Calculated properties

Compound & Symmetry & Case & Theory & Remark & Result \\
\hline
SnZnS2 & R3m & sheet, 4 layers & LDA & doubtful: the gap is so narrow that the bands may be inverted & hole effective mass (harmonic mean over directions) 1.794 m_e \\
indium gallium nitride (InGa$_{2}$N$_{3}$) & Cmc2$_{1}$ & - & r2SCAN+D3(BJ) & - & hole effective mass (harmonic mean over directions) 0.377 m_e; maximum zone-centre vibrational frequency of the computational cell 677.2 cm-1 \\
lanthanum hafnium titanium oxide (La$_{4}$HfTi$_{3}$O$_{14}$) & R-3m & - & PBEsol & - & hole effective mass (harmonic mean over directions) 0.664 m_e; formation energy referenced to the Fd-3m phases of La$_{2}$Hf$_{2}$O$_{7}$ and La$_{2}$Ti$_{2}$O$_{7}$ 2.433 meV/atom \\
indium aluminum gallium arsenide (In$_{2}$Al$_{5}$GaAs$_{8}$) & Imm2 & - & SCAN & - & hole effective mass (harmonic mean over directions) 0.194 m_e \\
ordered Hf$_{0.75}$Zr$_{0.25}$S$_{2}$ & P-3m1 & - & WC & - & hole effective mass (harmonic mean over directions) 0.621 m_e \\
PtHfSSe$_{3}$ & Cm & free-standing 2D crystal, 4-layer-thick film & PBE+D3(BJ) & - & hole effective mass (harmonic mean over directions) 0.446 m_e \\
ordered In$_{0.5}$Ga$_{0.5}$S & Pmn2$_{1}$ & - & r2SCAN & doubtful: it relaxed to a cell whose proportions differ from the given one's by over 8% & hole effective mass (harmonic mean over directions) 0.749 m_e \\
KCsH$_{2}$F$_{4}$ & I422 & - & RPBE & doubtful & hole effective mass (harmonic mean over directions) 5.337 m_e \\
MoWS$_{2}$Se$_{2}$ & Cm & - & GLLB-SC & - & hole effective mass (harmonic mean over directions) 0.899 m_e \\
WSSe & R3m & free-standing 2D crystal, 2-layer-thick film & PBE & - & hole effective mass (harmonic mean over directions) 0.917 m_e \\
tin zinc selenide (SnZnSe$_{2}$) & R3m & - & PBE+D3(BJ) & - & hole effective mass (harmonic mean over directions) 0.278 m_e \\
Mo2S3Se & Cm & sheet, 2 layers & rev-vdW-DF2 & - & hole effective mass (harmonic mean over directions) 1.334 m_e \\
HfZrPbCaO$_{6}$ & R3m & - & PBE & - & hole effective mass (harmonic mean over directions) 1.675 m_e \\
Hf3ZrSe5S3 & - & sheet & rev-vdW-DF2 & - & hole effective mass (harmonic mean over directions) 0.186 m_e; E$_{mix}$ (reference: Hf$_{3}$ZrS$_{8}$ and Hf$_{3}$ZrSe$_{8}$ sheets of the same type) -0.770 meV/atom \\
zinc indium aluminum oxide (ZnInAlO$_{4}$) & Imma & - & PBEsol & doubtful & hole effective mass (harmonic mean over directions) 1.294 m_e \\
lithium copper chloride (LiCuCl$_{2}$) & P3m1 & - & PBE+D3 & doubtful & hole effective mass (harmonic mean over directions) 1.614 m_e \\
monoclinic ordered Ga$_{0.6}$Al$_{0.2}$In$_{0.2}$As$_{0.2}$Sb$_{0.8}$ & Cm, #8 & - & r2SCAN+rVV10 & - & hole effective mass (harmonic mean over directions) 0.086 m_e \\
Na4MgZnSi2O8 & P1 & - & PBE & doubtful & hole effective mass (harmonic mean over directions) 6.056 m_e \\
Mg$_{4}$H$_{2}$O$_{5}$ & P-3m1 & - & PBE+D3(BJ) & - & hole effective mass (harmonic mean over directions) 1.074 m_e \\
lead tetrafluoride & I4/mmm & - & r2SCAN+rVV10 & doubtful & hole effective mass (harmonic mean over directions) 3.575 m_e \\
ordered Sn$_{0.5}$Ge$_{0.5}$S$_{2}$ & P2/m & - & LDA & doubtful & hole effective mass (harmonic mean over directions) 0.753 m_e \\
ordered InSe$_{0.5}$S$_{0.5}$ & P-3m1 & - & PBE+D3(BJ) & - & hole effective mass (harmonic mean over directions) 0.190 m_e; Hill shear modulus 15.75 GPa; polycrystalline Young's modulus (Hill) 40.19 GPa; elastic stiffness coefficient c$_{11}$ 69.14 GPa; elastic stiffness coefficient c$_{12}$ 23.34 GPa \\
Al$_{3}$In$_{2}$P$_{3}$As$_{2}$ & R3m & - & revPBE+D3(BJ) & - & hole effective mass (harmonic mean over directions) 0.252 m_e \\
Sn$_{4}$ZnMgCd$_{2}$O$_{12}$ & R3 & - & PBE & doubtful & hole effective mass (harmonic mean over directions) 3.073 m_e \\